Computed values

gaseous PdOBr⁺, triplet, cation of: bromooxopalladium
functional: B2GP-PLYP-D3(BJ)//ωB97X-D3(BJ)
remark: a ground state's spin is unsure
electronic spin-state splitting E$_{quintet}$ − E$_{triplet}$: 0.10 eV

amorphous SiO$_{2}$ with one added Ni atom, mean over cells' lowest sites
functional: PBEsol on r2SCAN geometries
remark: not checked against measurements; a learned potential made the glass; this method may prefer other sites
(+1/0) CTL above the VBM: 3.20 eV
(0/−1) CTL above the VBM: 4.37 eV

isolated system of one neutral aluminum atom and one neutral argon atom, lowest electronic state found, relative to the separate atoms
functional: scalar-relativistic CCSD(T)
remark: not checked against measurements
pair interaction energy at an interatomic distance of 0.125 Å: 11711.7 eV
pair interaction energy at an interatomic distance of 0.15 Å: 8562.0 eV
pair interaction energy at an interatomic distance of 0.2 Å: 4958.6 eV
pair interaction energy at an interatomic distance of 0.25 Å: 3117.8 eV
pair interaction energy at an interatomic distance of 0.35 Å: 1521.3 eV
pair interaction energy at an interatomic distance of 0.4 Å: 1135.0 eV

clean NiSi(010) slab (Miller indices referred to the Pnma cell with b shortest), Cl atom (bonded to Ta, and to Si of the surface) of intact adsorbed TaCl5, coverage 0.89 per nm²
functional: r2SCAN+rVV10
remark: the thin slab distorts; the surface is metastable, as it has a lower form; at best metastable, as a reacted form is lower
bond distance R(Cl–Ta): 2.62 Å
chlorine–silicon bond distance to the surface: 2.18 Å
height z (z = 0 at the top heavy atom of the adsorbate-free surface): 1.9 Å

isolated system of one neutral nickel atom and one neutral technetium atom, lowest electronic state found, classical scattering by the repulsive part of the potential, by centre-of-mass energy
functional: scalar-relativistic CCSD(T)
remark: not checked against measurements; less sure, as one determinant describes the pair poorly
diffusion cross section at 100 eV: 3.72 Å²
diffusion cross section at 300 eV: 2.40 Å²
diffusion cross section at 1000 eV: 1.37 Å²
diffusion cross section at 3000 eV: 0.745 Å²

gas-phase dissociation InMe2(dmae)⁺ → InMe(dmae)⁺ + CH3, dmae: 2-dimethylaminoethoxo
functional: ωB97M-V//ωB97X-D3(BJ)
remark: not checked against measurements
D(0 K): 0.48 eV

ligand exchange between [SiO$_{2}$(OH)$_{2}$]²⁻ and C$_{4}$H$_{6}$O$_{6}$ in water (yielding [Si(C$_{4}$H$_{3}$O$_{6}$)(OH)$_{3}$]²⁻ + H$_{2}$O), ligand, in any protonation state: L-tartrate
functional: PBE0-D3(BJ)/SMD//B3LYP-D4 with no outer waters
remark: not checked against measurements, and ωB97M-V/SMD's mean absolute error on binding constants is 8.1 log units
decimal logarithm of the equilibrium constant K at 25 °C: 30.4

CoSi2 (Fm-3m), neutral Si vacancy
functional: PBEsol on r2SCAN geometries
remark: not checked against measurements
formation energy with μ_Si = E$_{bulk}$(Si): 2.58 eV

isolated system of one neutral argon atom and one neutral molybdenum atom, lowest electronic state found, relative to the separate atoms
functional: scalar-relativistic Hartree-Fock
remark: not checked against measurements
pair interaction energy at an interatomic distance of 2 Å: 4.090 eV
pair interaction energy at an interatomic distance of 2.2 Å: 2.192 eV
pair interaction energy at an interatomic distance of 2.4 Å: 1.248 eV
pair interaction energy at an interatomic distance of 2.6 Å: 0.755 eV
pair interaction energy at an interatomic distance of 2.8 Å: 0.480 eV
pair interaction energy at an interatomic distance of 3 Å: 0.314 eV

reaction SiH* → H* + Si* on Si-terminated ZrSi2(021) (axes c < a < b)
functional: r2SCAN+rVV10//rev-vdW-DF2
remark: the same calculation in rev-vdW-DF2 missed its lab check
activation barrier relative to the adsorbed reactant: 0.64 eV

single indium solute atom on a substitutional site 1.8 Å below the (100) surface of iridium
functional: r2SCAN+rVV10 on rescaled rev-vdW-DF2 geometries
remark: the same calculation in rev-vdW-DF2 missed its lab check on pure metals; the real surface reconstructs, unlike this one
substitution energy of In for Ir (In referenced to gas-phase InH$_{3}$ minus 3/2 H$_{2}$, Ir to solid Ir): -1.49 eV
energy of segregation from the corresponding site 3.8 Å deep to this site (negative if favorable): 0.14 eV

hexagonal tantalum diboride, averaged over orientations, single crystal with fully diffuse surfaces
functional: r2SCAN + SOC + a Boltzmann size-effect model
remark: not checked against measurements; its bulk resistivity comes from a calculation that missed its lab check; the phonons aren't converged
resistivity of a 5 nm wide square wire at 295 K: 24.8 μΩ cm
resistivity of a 10 nm wide square wire at 295 K: 18.6 μΩ cm
resistivity of a 20 nm wide square wire at 295 K: 15.6 μΩ cm
resistivity of a 50 nm wide square wire at 295 K: 13.8 μΩ cm

gaseous RuHCl, name: chlorohydridoruthenium
functional: ωB97M-V without VV10//ωB97X-D3(BJ)
remark: a ground state's spin is unsure
μ: 1.77 D

pyrite-type silicon diphosphide, r2SCAN structure
functional: r2SCAN + Boltzmann transport with a constant mean free path
remark: this method missed its lab check; the mean Hall coefficient's sign depends on the scattering that is assumed; the bands' parts of the mean Hall coefficient nearly cancel, so unequal scattering could change even its sign
low-field ordinary Hall constant at 295 K (positive if hole-like): 6.27 ×10⁻¹⁰ m³/C

amorphous ZrO2, one Kr atom, at one cell's lowest site, centred 2.26 Å from the nearest atom of the undisturbed glass, closest contact Kr to O 2.53 Å
functional: rev-vdW-DF2 on r2SCAN+rVV10 geometries
remark: not checked against measurements; a learned potential made the glass; bonds of the glass change
energy of solution from the gas phase (negative if energetically favourable): 2.00 eV

Cu self-diffusion along the coincidence interface of Cu(001) with TiN(001), matched at 13:9 surface cells, rotated by 33.7°, TiN strained by 1.5% and 1.5%
functional: RPBE
remark: the same calculation in r2SCAN missed its lab check; an idealized interface
E$_{vf}$ of Cu: 0.31 eV
E$_{f}$(Cu_i): 0.34 eV

4H-carborundum, B$_{\mathrm{C}}$ center, 4H polytype, quasi-cubic (k) C site, neutral, 1 unpaired electron, 1e20 defects/cm³
functional: r2SCAN + T-matrix and Boltzmann transport
remark: this method missed its lab check; leaves out scattering by the defect's spin or reorientation; rough, as its electronic state depends on the k-points; the force constants are rough
mean phonon-defect scattering rate τ⁻¹ at a frequency of 2 THz: 0.57 ns⁻¹
mean phonon-defect scattering rate τ⁻¹ at a frequency of 3 THz: 3.1 ns⁻¹
mean phonon-defect scattering rate τ⁻¹ at a frequency of 4 THz: 11 ns⁻¹
mean phonon-defect scattering rate τ⁻¹ at a frequency of 6 THz: 81 ns⁻¹
mean phonon-defect scattering rate τ⁻¹ at a frequency of 8 THz: 100 ns⁻¹
mean phonon-defect scattering rate τ⁻¹ at a frequency of 12 THz: 71 ns⁻¹

the gas-phase dissociative electron attachment e⁻ + MoO(NH2) → Mo(NH2) + O⁻
functional: CCSD(T)//ωB97X-D3(BJ)
remark: not checked against measurements; some of this molecule's thresholds have a large triples correction; a structure keeps a stray imaginary mode
thermochemical threshold E$_{th}$(0 K): 5.29 eV

dissociative ionization of gas-phase C$_{2}$F$_{3}$Cl by electron impact to give CFClCF⁺ + F + 2e⁻, parent molecule: chlorotrifluoroethylene
functional: ωB97M-V//ωB97X-D3(BJ)
remark: a ground state's spin is unsure
thermochemical threshold E$_{th}$(0 K): 15.09 eV

hydroxylated monoclinic HfO$_{2}$ (-111) facet with 2.3 terminal OH and 2.3 μ-OH groups per nm², C atom (in C2F3O2; bonded to 2 O and C) of the adsorbed product of the step OH* + CF3COOH → O2CCF3* + H2O, coverage 0.76 per nm²
functional: HSE06 ΔSCF on r2SCAN+rVV10 geometries
remark: its lab check passed, but had no case like this; the product may have lower forms; less sure, as electrons probably drifted into a level that the hole pulls down
E$_{B}$(C 1s) (adsorbate-free surface E$_{vac}$ = 0, calibrated to one experimental line): 294.62 eV

the gas-phase abstraction IrH(CO)4 + OH → Ir(CO)4 + H2O
functional: PBE0-D3(BJ)//ωB97X-D3(BJ)
remark: the same calculation in ωB97M-V missed its lab check on transition metals' reaction enthalpies; strong spin-orbit coupling is left out
enthalpy change of the reaction at 298 K: -186.8 kJ mol⁻¹

Co(0001) (clean surface), ordered monolayer of the phosphonic acid C4H11O3P (R-PO(OH)2 → RPO3* + H2, R = butyl), 4.76 molecules per nm², 1 per cell
functional: r2SCAN+rVV10 on rev-vdW-DF2 geometries
remark: not checked against measurements; uncertain by about 0.2 μB
adsorption-induced change in the spin magnetic moment of the ferromagnetic slab: 0.8 μB per molecule

HCN surface species on a TaSi$_{2}$(10-12) slab with silicon termination
functional: RPBE//rev-vdW-DF2
remark: the same calculation in rev-vdW-DF2 missed its lab check on binding energies
harmonic Gibbs free energy of adsorption at 10 Pa and 200 °C: 0.06 eV
harmonic Gibbs free energy of adsorption at 10 Pa and 300 °C: 0.33 eV
harmonic Gibbs free energy of adsorption at 10 Pa and 400 °C: 0.59 eV

the gas-phase dissociation ZnEt(OEt)⁺ → ZnEt + OEt⁺ (rearranged)
functional: ωB97M-V//ωB97X-D3(BJ)
remark: not checked against measurements
D(0 K): 1.11 eV